Computed values

Compound  Case  Method  Remark  Reaction enthalpy at 298 K [eV]
reaction 10/3 Al(CH3CH(CH2)CH3)3(g) + RuCl4(g) → RuAl2(s) + 4/3 AlCl3(g) + 10 CH3C(CH2)CH3(g) + 5 H2(g)  -  ωB97M-V with measured sublimation enthalpies and rev-vdW-DF2's formation energy of the solid  this method missed its lab check  -2.27
reaction Ni(tmeda)Cl2(g) + 1/3 (CH3)2NNH2(g) → Ni(s) + tmeda(g) + 2/3 HCN(g) + 2 HCl(g)  tmeda: tetramethylethylenediamine  CCSD(T) with measured sublimation enthalpies  -  2.11
the reaction MoO2(acac)2(g) + Al(CH3)3(g) → Mo(s) + Al(acac)(CH3)2(g) + 1/2 CH3C(O)CHCCH2(g) + 7/2 HCHO(g)  acac: acetylacetonate  CCSD(T) with measured sublimation enthalpies  -  2.76
reaction Sc(N(CH3)2)3(g) + SiH4(g) → ScSi(s) + CH3NCH2(g) + 2 HCN(g) + 7/2 H2(g) + 2 CH4(g)  -  CCSD(T) with measured sublimation enthalpies and rev-vdW-DF2's formation energy of the solid  -  1.69
reaction Ni(CH<sub>2</sub>CHCH<sub>2</sub>)<sub>2</sub>(g) + 3 Al(CH<sub>3</sub>)<sub>3</sub>(g) + 5/2 H<sub>2</sub>(g) → NiAl(s) + 2 Al(CH<sub>2</sub>CHCH<sub>2</sub>)(CH<sub>3</sub>)<sub>2</sub>(g) + 5 CH<sub>4</sub>(g)  -  ωB97M-V with measured sublimation enthalpies and rev-vdW-DF2's formation energy of the solid  this method missed its lab check  -5.57
reaction 3 MoBr4(g) + 5 SiH3CH3(g) → Mo3Si(s) + 4 SiHBr3(g) + 11/2 H2(g) + 5 CH3(g)  -  ωB97M(2) with measured sublimation enthalpies and rev-vdW-DF2's formation energy of the solid  the same calculation in ωB97M-V missed its lab check  0.59
reaction MoH2Cp2(g) + 2 SiHCl3(g) + 3 H2(g) → MoSi2(s) + CpH(g) + 3/2 C2H4(g) + C2H2(g) + 6 HCl(g)  -  CCSD(T) with measured sublimation enthalpies and rev-vdW-DF2's formation energy of the solid  -  4.52
reaction Pt(MeCp)(CH3)3(g) + 9 N2H4(g) → Pt(s) + 9 HCN(g) + 8 H2(g) + 9 NH3(g)  -  ωB97M-V with measured sublimation enthalpies  this method missed its lab check  -1.84
the reaction NiCp(NO)(g) + 3 SiH2I2(g) → NiSi2(s) + SiI2(g) + 2 C2H2(g) + CO(g) + NH3(g) + 4 HI(g)  -  CCSD(T) with measured sublimation enthalpies and rev-vdW-DF2's formation energy of the solid  -  3.99
the reaction Cu(hfac)(vtms)(g) + 11/2 H2O2(g) → Cu(s) + vtms(g) + 5 CO2(g) + 3 H2O(g) + 6 HF(g)  hfac: hexafluoroacetylacetonate, vtms: vinyltrimethylsilane, SiC5H12  ωB97M-V with measured sublimation enthalpies  this method missed its lab check  -19.82
reaction Ru(Me-amd)2(CO)2(g) + 1/2 O2(g) → Ru(s) + 2 CH3NC(CH3)NCH2(g) + 2 CO(g) + H2O(g)  Me-amd: N,N'-dimethylacetamidinate  CCSD(T) with measured sublimation enthalpies  -  0.99
reaction Ir(CH2CHCH2)(CO)3(g) + 1/4 O2(g) → Ir(s) + CH2CCH2(g) + 3 CO(g) + 1/2 H2O(g)  -  ωB97M-V with measured sublimation enthalpies  this method missed its lab check  1.03
reaction Co(iPr-amd)2(g) + 4 SiH3Cl(g) → CoSi2(s) + 2 HiPr-amd(g) + 2 SiCl2(g) + 5 H2(g)  HiPr-amd: N,N'-diisopropylacetamidine, iPr-amd: N,N'-diisopropylacetamidinate  ωB97M-V with measured sublimation enthalpies and rev-vdW-DF2's formation energy of the solid  this method missed its lab check  -0.19
the reaction 1/2 [CoCl2]2(g) + Si2Cl6(g) → Co(s) + 2 SiCl4(g)  -  ωB97M-V with measured sublimation enthalpies  this method missed its lab check  -2.01
W(CH<sub>3</sub>)<sub>6</sub>(g) + 3 HCHO(g) → W(s) + 3 CO(g) + 6 CH<sub>4</sub>(g)  -  ωB97M(2) with measured sublimation enthalpies  the same calculation in ωB97M-V missed its lab check  -7.15
deposition reaction TiBr<sub>4</sub> + 2 SiHCl<sub>3</sub> + 4 H<sub>2</sub> → TiSi<sub>2</sub> + 4 HBr + 6 HCl (solid TiSi<sub>2</sub>, all other species gaseous)  -  CCSD(T) with measured sublimation enthalpies and rev-vdW-DF2's formation energy of the solid  -  6.90